First-principles data

compound; case; theory; difference in zero-point energy between the transition state and the adsorbed state [eV]; zero-point energy correction to the transition-state energy relative to the separated reactants [eV]; ΔZPE_ads before reaction [eV]; change in the product's energy relative to the separated reactants on including ZPE [eV]
hydrogen-passivated silicon (110) surface; reaction SiCl2(g) + H* → SiHCl2* (insertion in a surface bond) at a surface Si atom, 1.25 nm² cell; r2SCAN+rVV10; -0.01; 0.00; 0.01; 0.08